r²SCAN gives an O atom (bonded to 1 In and 2 Ga; 3.06 Å from the defect) at an O vacancy (charge 0; the missing O was bonded to 1 In and 2 Ga; nearest metals Ga at 1.5 Å, Ga at 1.7 Å, In at 2.2 Å, Ga at 3.5 Å and Ga at 3.6 Å) in non-crystalline In-Ga oxide of metal composition In:Ga = 1:5 (remark: such values missed their lab check; a learned potential made the glass) a ¹⁷O quadrupolar coupling constant C_Q of 5.39 MHz and a ηQ of 0.87.
RPBE//rev-vdW-DF2 gives the reaction CH3CH2CH3* → CH3CH2CH2* + H* on Co/Si-terminated CoSi2(110) (remark: the reactant is unbound in this method, so this means little) a forward barrier Ea,fwd, referenced to the adsorbed reactant of 1.19 eV.